## bare Ir(111), band of the symmetric Si-C stretch of CH3 bonded to Si (one mode per cell) at the reacting site before the step Cl* + SiMe3* → SiMe3Cl (earlier: SiMe3Cl dissociates at its bond to Cl), 1.0 nm² cell
r2SCAN+rVV10 results
mean length of the stretching bonds: 1.881 Å
Cartesian force constant between the bond's two atoms (along the bond): 13.6 eV/Å²

## β-Si₃N₄(0001) functionalized with NH₂ at 6.0/nm² and NH at 6.0/nm², band of the symmetric N-H stretch of weakly hydrogen-bonded NH2 bonded to Si (2 modes per cell) at the reacting site after the step Ru(dmbd)(CO)3 → Ru(dmbd)(CO)2* + CO (dmbd = 2,3-dimethylbutadiene), 1.5 nm² surface cell
r2SCAN+rVV10 results
remark: the product may have lower forms
mean length of the stretching bonds: 1.010 Å
Cartesian force constant between the bond's two atoms (along the bond): 42.2 eV/Å²
hydrogen-bond length from H to C or N: 2.36 Å

## otherwise H-passivated (110) surface of Si, band of the Si-H stretch of SiH bonded to three Si (2 modes per cell) beside the reacting site before the step PH3(g) → PH2* + H* (at two bonded surface atoms (bare Ge and bare Ge)), 1.3 nm² surface cell
PBEsol results
mean length of the stretching bonds: 1.510 Å

## α-cristobalite SiO2(101) with 4.9 single silanols per nm², band of the Hf-O stretch of OH bonded to Hf (one mode per cell) at the reacting site after the step Hf-O-H* + Hf(NMe2)4 → Hf-O-Hf(NMe2)3* + HNMe2 (earlier: HfCl4 binds at O-H and loses Cl as HCl, then H2O replaces the grafted group's Cl with OH, releasing HCl (three times)), 1.6 nm² cell
r2SCAN+rVV10 results
remark: the product may have lower forms
mean length of the stretching bonds: 1.981 Å
Cartesian force constant between the bond's two atoms (along the bond): 18.4 eV/Å²

## bare Mo(110), band of the antisymmetric C-H stretch of CH3 bonded to O (2 modes per cell) at the reacting site before the step OMe* → H2C=O* + H* (earlier: OMe is adsorbed alone), 1.1 nm² cell
PBEsol results
mean length of the stretching bonds: 1.103 Å

## amorphous InGaZnO4 with 6.9 OH per nm², band of the antisymmetric C-H stretch of CH3 bonded to Al (2 modes per cell) at the reacting site after the step O-H* + O-AlMe2* → (O)2AlMe* + CH4 (earlier: AlMe3 monomer binds at O-H and loses Me as CH4), 1.2 nm² cell
rev-vdW-DF2 results
remark: one small patch, and a learned potential made the glass; the product may have lower forms
mean length of the stretching bonds: 1.103 Å

## clean Cu(111), band of the C-O stretch of CO bonded to Mo (the higher in wavenumber of 2 such; one mode per cell) at the reacting site after the step Mo(CO)6 → Mo(CO)5* + CO*, 0.9 nm² surface cell
rev-vdW-DF2 results
remark: the product may have lower forms
mean length of the stretching bonds: 1.155 Å

## clean Ge(001)-2×1, band of the Ge-H stretch of GeH bonded to three Ge (one mode per cell) at the reacting site after the step AsH3(g) → AsH2* + H* (at the two atoms of one dimer (bare Ge and bare Ge)), 2.6 nm² cell
r2SCAN+rVV10 results
remark: the product may have lower forms
mean length of the stretching bonds: 1.542 Å
Cartesian force constant between the bond's two atoms (along the bond): 15.0 eV/Å²

## bare Ru(0001), band of the Ru-F stretch of F bonded to Ru and W (mixed with the Ru-W stretch of W bonded to four F and three Ru; one mode per cell) at the reacting site before the step WF4* → WF3* + F* (earlier: WF6 dissociates at its bond to F, then the fragment gives F to the face), 1.0 nm² cell
rev-vdW-DF2 results
mean length of the stretching bonds: 2.253 Å

## clean W(110), band of the C-C stretch of CH3 bonded to C (mixed with the wag of CH2 bonded to C and Ru; rock of CH2 bonded to C and Ru; the higher in wavenumber of 2 such; one mode per cell) at the reacting site after the step Ru(dmbd)(CO)3 → Ru(dmbd)(CO)2* + CO* (dmbd = 2,3-dimethylbutadiene), 1.1 nm² surface cell
r2SCAN+rVV10 results
remark: the product may have lower forms
mean length of the stretching bonds: 1.498 Å
Cartesian force constant between the bond's two atoms (along the bond): 20.3 eV/Å²
share of the named motion in the band: 30 %

## bare Rh(111), band of the symmetric Rh-O stretch of O bonded to C and three Rh (mixed with the motion of the slab's own bonds; skeletal bend at Rh bonded to O and 9 Rh; one mode per cell) at the reacting site before the step OMe* → O* + CH3* (earlier: OMe is adsorbed alone), 1.0 nm² cell
r2SCAN+rVV10 results
mean length of the stretching bonds: 2.125 Å
Cartesian force constant between the bond's two atoms (along the bond): 4.7 eV/Å²
share of the named motion in the band: 56 %

## hydroxylated α-Al2O3(1-102), with 4.1 terminal OH and 4.1 bridging OH per nm², band of the Si-O stretch of O bonded to Al and Si (mixed with the Al-O stretch of O bonded to Al and Si; one mode per cell) at the reacting site after the step O-H* + SiMe3(NMe2) → O-SiMe3* + HNMe2, 1.2 nm² cell
r2SCAN+rVV10 results
remark: the product may have lower forms
mean length of the stretching bonds: 1.636 Å
Cartesian force constant between the bond's two atoms (along the bond): 25.5 eV/Å²
share of the named motion in the band: 67 %

## AlN(101̄0) passivated with one OH group on every outermost Al and one H atom on every outermost N, band of the antisymmetric C-H stretch of CH3 bonded to Si (6 modes per cell) at the reacting site after the step O-H* + SiMe3(NMe2) → O-SiMe3* + HNMe2, 0.9 nm² surface cell
r2SCAN+rVV10 results
remark: the product may have lower forms
mean length of the stretching bonds: 1.095 Å
Cartesian force constant between the bond's two atoms (along the bond): 29.9 eV/Å²

## clean Co(0001), band of the Mo-Cl stretch of Cl bonded to two Co and Mo (one mode per cell) at the reacting site after the step MoCl5 → MoCl4* + Cl*, 0.8 nm² surface cell
r2SCAN+rVV10 results
remark: the product may have lower forms
mean length of the stretching bonds: 2.413 Å
Cartesian force constant between the bond's two atoms (along the bond): 6.4 eV/Å²
share of the named motion in the band: 63 %

## bare InAs(110), band of the antisymmetric Hf-Cl stretch of Cl bonded to Hf (one mode per cell) at the reacting site after the step HfCl4 → HfCl3* + Cl*, 1.6 nm² cell
rev-vdW-DF2 results
remark: the product may have lower forms
mean length of the stretching bonds: 2.340 Å

## pristine TiN(100), band of the C-H stretch of CH3 bonded to Si (2 modes per cell) at the reacting site after the step SiMe3Cl → SiMe3* + Cl*, 1.2 nm² surface cell
r2SCAN+rVV10 results
remark: the product may have lower forms
mean length of the stretching bonds: 1.097 Å
Cartesian force constant between the bond's two atoms (along the bond): 29.4 eV/Å²

## hydroxylated monoclinic HfO2(001), with 7.6 bridging OH per nm², band of the Hf-O stretch of OH bonded to three Hf (one mode per cell) at the reacting site after the step O-H* + HfCl4 → O-HfCl3* + HCl, 1.1 nm² cell
r2SCAN+rVV10 results
remark: the product may have lower forms
mean length of the stretching bonds: 2.154 Å
Cartesian force constant between the bond's two atoms (along the bond): 6.1 eV/Å²

## hydroxylated monoclinic ZrO2(-111), with 4.5 bridging OH per nm², band of the Hf-Cl stretch of Cl bonded to Hf (one mode per cell) at the reacting site before the step O-H* + O-HfCl3* → (O)2HfCl2* + HCl (earlier: HfCl4 binds at O-H and loses Cl as HCl), 1.3 nm² cell
r2SCAN+rVV10 results
mean length of the stretching bonds: 2.385 Å
Cartesian force constant between the bond's two atoms (along the bond): 10.6 eV/Å²

## Si₀.₅Ge₀.₅(100) with OH bonded to each dimer's Si and H bonded to its Ge, alternating from side to side along the dimer row, band of the Ge-H stretch of GeH bonded to Ge and two Si (one mode per cell) at the reacting site after the step O-H* + SiMe3(NMe2) → O-SiMe3* + HNMe2, 1.2 nm² surface cell
rev-vdW-DF2 results
remark: one random arrangement of the alloy; the product may have lower forms
mean length of the stretching bonds: 1.556 Å